DFT results

According to SOGGA, P substituting for N (P_{N}) (site 1 of 3) in Zr7C2N5 (P-1, No. 2) (1 of 10 replaced) (remark: doubtful: it includes the strain energy of another functional's geometry) has a substitution energy of 2.96 eV.